## Ir(cod)Cp adsorbed on Ir(111), cod: 1,5-cyclooctadiene
rev-vdW-DF2 results
nearest surface Ir distance from adsorbate C: 2.11 angstrom
longest iridium-carbon bond length in the adsorbate: 2.33 angstrom
d_max(C-C) within the adsorbate: 1.54 angstrom
adsorbate Ir–H bond length: 1.95 angstrom
adsorbate C–H bond length: 1.27 angstrom